Calculated properties

the reaction Zn(C2H5)* → Zn* + C2H5* on Ru(0001) by non-spin-polarized r²SCAN+rVV10//rev-vdW-DF2 (remark: the same calculation in rev-vdW-DF2 missed its lab check; these minima needn't be the lowest) -> forward activation energy from the local minimum immediately preceding the transition state 0.257 eV, reverse activation energy relative to the adjacent product-side local minimum 0.502 eV
dissociation of adsorbed Al(C₂H₅)₃ to adsorbed Al(C₂H₅)₂ and C₂H₅ on RhAl(110) by non-spin-polarized r²SCAN+rVV10//rev-vdW-DF2 in VASP (remark: the same calculation in rev-vdW-DF2 missed its lab check; these minima needn't be the lowest) -> forward activation energy from the local minimum immediately preceding the transition state 0.083 eV, reverse activation energy relative to the adjacent product-side local minimum 0.128 eV
scission of surface-bound CHOH into surface-bound CH and OH on Rh(211) by non-spin-polarized r²SCAN+rVV10//rev-vdW-DF2 in VASP (remark: the same calculation in rev-vdW-DF2 missed its lab check; these minima needn't be the lowest) -> forward activation energy from the local minimum immediately preceding the transition state 0.270 eV, reverse activation energy relative to the adjacent product-side local minimum 1.667 eV
the reaction CCHCC* → CHC* + C2* on Ir(211) by non-spin-polarized r²SCAN+rVV10//rev-vdW-DF2 in VASP (remark: the same calculation in rev-vdW-DF2 missed its lab check; these minima needn't be the lowest) -> forward activation energy from the local minimum immediately preceding the transition state 0.589 eV, reverse activation energy relative to the adjacent product-side local minimum 0.826 eV
reaction B2* → 2 B* on NiSi(111) by non-spin-polarized r²SCAN+rVV10//rev-vdW-DF2 in VASP (remark: the same calculation in rev-vdW-DF2 missed its lab check; these minima needn't be the lowest) -> forward activation energy from the local minimum immediately preceding the transition state 0.358 eV, reverse activation energy relative to the adjacent product-side local minimum 0.085 eV
the reaction H2O2* → 2 OH* on Cu(111) by non-spin-polarized r²SCAN+rVV10//rev-vdW-DF2 in VASP (remark: the same calculation in rev-vdW-DF2 missed its lab check; these minima needn't be the lowest) -> forward activation energy from the local minimum immediately preceding the transition state 0.010 eV, reverse activation energy relative to the adjacent product-side local minimum 3.772 eV
the reaction AlF2* → AlF* + F* on Mo(321) by non-spin-polarized r²SCAN+rVV10//rev-vdW-DF2 (remark: the same calculation in rev-vdW-DF2 missed its lab check; these minima needn't be the lowest) -> forward activation energy from the local minimum immediately preceding the transition state 0.047 eV, reverse activation energy relative to the adjacent product-side local minimum 0.076 eV
reaction cyclo[CH(SiCl2)CHCHCHCH]* → cyclo[CH(SiCl)CHCHCHCH]* + Cl* on CsCl-type RuSi(110) by non-spin-polarized r²SCAN+rVV10//rev-vdW-DF2 in VASP (remark: the same calculation in rev-vdW-DF2 missed its lab check; these minima needn't be the lowest) -> forward activation energy from the local minimum immediately preceding the transition state 0.718 eV, reverse activation energy relative to the adjacent product-side local minimum 0.143 eV
the reaction CHCCH* → CHC* + CH* on W(110) by non-spin-polarized r²SCAN+rVV10//rev-vdW-DF2 (remark: the same calculation in rev-vdW-DF2 missed its lab check; these minima needn't be the lowest) -> forward activation energy from the local minimum immediately preceding the transition state 0.360 eV, reverse activation energy relative to the adjacent product-side local minimum 1.042 eV